{"formula": "C", "sg": "Fd-3m", "case": "O on C's site next to Sn on C's site, charge +1, spin 1/2, about Cs symmetry, nucleus: O with 2 C at 1.45 Å and 1 Sn at 1.88 Å, part of the defect, 2.09 Å from the atom with the most spin", "xc": "HSE06", "isotropic ¹⁷O hyperfine constant A_iso [MHz]": -215, "axial component of the ¹⁷O hyperfine tensor, (A∥ − A_iso)/2 [MHz]": -11.8, "¹⁷O quadrupolar coupling constant CQ [MHz]": -10.5, "quadrupole asymmetry parameter": 0.63, "integrated spin magnetization in the atom's Voronoi volume [electrons]": 0.087, "local s-channel spin population (PAW-sphere projection) [electrons]": 0.022}
{"formula": "Zr-O bond breaking by acid hydrolysis (H3O⁺, aqueous) in the ZrF3-OZr(OH)3 cluster model of ZrO2", "case": "microsolvated by 3 additional H2O, c(etchant) = 1 mol/L, bond hydrolysis", "xc": "LC-ωPBE-D3(BJ)/SMD//B3LYP-D4", "remark": "this method missed its lab check; the change with temperature is unreliable; the metal has fewer neighbors than in many solids, so may react far more easily than its film; the metal may hold too few waters; ωB97M-V's barriers on metals are below measured ones; forms with a further bridge, which can be much lower, were left out", "log10(k_Eyring/s⁻¹) per bond at 80 °C with 1 mol/L etchant": 4.9, "log10(k_Eyring/s⁻¹) per bond at 160 °C with 1 mol/L etchant": 6.4}
{"formula": "gaseous Mo(iPr)Cl5", "case": "name: pentachloro(isopropyl)molybdenum", "xc": "binary-encounter-Bethe (BEB) theory on G0W0 levels//ωB97X-D3(BJ)", "remark": "not checked against measurements", "total electron ionization (EI) cross-section maximum [Å²]": 31.9, "energy of the electron-impact ionisation cross-section maximum [eV]": 68}
{"formula": "a-InGaZnO (In:Ga:Zn = 2:1:2)", "case": "In atom (bonded to 5 O at 2.08 to 2.30 Å), defect-free, melt-quenched sample 5", "xc": "HSE06 on r2SCAN geometries", "remark": "such values missed their lab check, which had only other elements; a learned potential made the glass", "¹¹⁵In C_Q [MHz]": 255}
{"formula": "hafnium dioxide (HfO2)", "sg": "Pca21", "case": "Sr_Hf-N_O complex, charge 0, spin 1/2, on the O site with 3 Hf at a mean 2.10 Å, about C1 symmetry, nucleus: O with 3 Hf at 1.99 to 2.18 Å, 2.72 Å from the atom with the most spin", "xc": "DD-PBE0 on HSE06 geometries", "remark": "the electron may be partly the host's own", "isotropic ¹⁷O hyperfine constant A_iso [MHz]": -6.00, "axial component of the ¹⁷O hyperfine tensor, (A∥ − A_iso)/2 [MHz]": -3.23, "¹⁷O quadrupolar coupling constant CQ [MHz]": 1.06, "integrated spin magnetization in the atom's Voronoi volume [electrons]": 0.018}
{"formula": "a-InGaZnO (In:Ga:Zn = 3:1:2)", "case": "Zn atom (bonded to 4 O; 3.22 Å from the defect) at interstitial H (charge +1; as a hydroxyl; nearest metals In at 2.4 Å, In at 2.4 Å, Ga at 2.4 Å, Zn at 2.6 Å and Zn at 3.2 Å)", "xc": "HSE06 on r2SCAN geometries", "remark": "such values missed their lab check; a learned potential made the glass", "⁶⁷Zn NMR quadrupolar coupling parameter C_Q [MHz]": -22.9}
{"formula": "Ti2CN", "sg": "I41/amd", "case": "Ge_N, ordered phase of the alloy", "xc": "r²SCAN", "remark": "not checked against measurements", "E_sol(Ge) vs. bulk Ge and N2 [eV]": 6.62}
{"formula": "InGaZnO4 (R3m) with As on 11.1% of the Ga sites (1.4×10²¹ cm⁻³)", "case": "crystal with Ga and Zn in separate layers, periodic array of neutral dopants, at the undoped r2SCAN lattice, site symmetry m, no spin-orbit coupling", "xc": "LAK on r2SCAN geometries", "remark": "not checked against measurements; another form is close in energy, and other methods may prefer it; one dopant per cell can't show mixed charge states", "number of free carriers per dopant atom in the host bands": 0.00}
{"formula": "divanadium nitride (V2N)", "sg": "P-31m", "case": "Sn_i", "xc": "RPBE on r2SCAN geometries", "remark": "not checked against measurements", "solution energy of Sn relative to bulk Sn [eV]": 7.15}
{"formula": "alpha-aluminium oxide", "case": "Zr_Al-Cl_O complex, defect charge +1, electron spin 1/2, point symmetry ~C1", "xc": "DD-PBE0 on HSE06 geometries", "sum of Al atomic spin populations [electrons]": 0.04, "sum of Cl atomic spin populations [electrons]": 0.04, "sum of O atomic spin populations [electrons]": 0.23, "sum of Zr atomic spin populations [electrons]": 0.69}
{"formula": "cristobalite-like germanium diselenide", "sg": "I-42d", "case": "Mo_i", "xc": "r2SCAN+rVV10 with HSE06 band edges", "remark": "a lower state may be missing", "zero-phonon line for hole capture in charge state 0 [eV]": 1.34, "reorganisation energy λ for hole capture by a centre of charge 0 [eV]": 0.22, "average vibrational quantum for hole capture by a center of charge 0 [meV]": 18, "Huang–Rhys factor S (lower bound, hole capture, q = 0)": 11.9, "classical nonradiative hole-trapping barrier (defect charge 0 before capture) [eV]": 1.44, "emission bandwidth at room temperature for hole capture by a center of charge 0 [eV]": 0.26}
{"formula": "β-Si3N4(0001) with 6.0 NH2 and 6.0 NH per nm²", "case": "band of the Si-N stretch of NH2 bonded to Si (mixed with the motion of the slab's own bonds; 7 modes per cell) at the reacting site before the step N-H* + HfI4 → N-HfI3* + HI, 1.5 nm² cell", "xc": "rev-vdW-DF2", "mean bond distance of the stretching bonds [Å]": 1.741}
{"formula": "step SiH2CH3* → CH3* + SiH2* on the (131) surface of C54-TiSi2 (a < b < c) with Si/Ti termination", "xc": "harmonic transition-state theory on rev-vdW-DF2", "remark": "this method missed its lab check on barriers; the saddle has no imaginary mode on a rigid slab", "log10 of the forward rate constant in s⁻¹ at 200 °C": 7.4, "log10 of the forward rate constant in s⁻¹ at 300 °C": 8.4, "log10 of the forward rate constant in s⁻¹ at 400 °C": 9.0, "log10(k_rev/s⁻¹) at 300 °C, per site at unit coverages": 9.8}
{"formula": "IGZO (InGaZnO4)", "sg": "P2/m", "case": "V_Ga-Zn_Ga complex, ordered cation arrangement, net magnetization 2 μB (q = 0), 1 μB (q = -1)", "xc": "HSE06", "remark": "one vibration describes it poorly; such values missed their lab check", "Huang–Rhys factor for lattice relaxation after the charge-state change -1 → 0, evaluated in charge state 0": 51, "effective vibrational energy ħΩ of the charge 0 state along the 0/-1 configuration coordinate [meV]": 22, "Huang–Rhys factor for lattice relaxation after the charge-state change 0 → -1, evaluated in charge state -1": 49, "effective vibrational energy ħΩ of the charge -1 state along the 0/-1 configuration coordinate [meV]": 33}
{"formula": "interstitial hydrogen close to the interface between SiO2 and GaN(1-100)", "case": "depth of 0.1 Å in amorphous SiO2 from interface 1, 1 O neighbor(s) in charge state +1, 1 Si neighbor(s) in charge state -1", "xc": "HSE06", "remark": "one site in one model; shallow levels aren't counted; its depth differs with its charge", "stable charge state q at EF = EV (GaN) [e]": 1, "stable defect charge state at EF = EC of GaN [e]": -1}
{"formula": "wurtzite zinc(II) oxide", "case": "H_i-Sn_Zn complex, M_tot = 0 μ_B at q = +3, M_tot = 1 μ_B at q = +2, metastable state at q = +3", "xc": "HSE06", "remark": "one charge is never the lowest (negative U); the pair isn't bound at some charges; one vibration describes it poorly; such values missed their lab check", "Huang–Rhys factor for lattice relaxation after the charge-state change +2 → +3, evaluated in charge state +3": 41, "effective vibrational energy ħΩ of the charge +3 state along the +3/+2 configuration coordinate [meV]": 48, "effective vibrational energy ħΩ of the charge +2 state along the +3/+2 configuration coordinate [meV]": 42}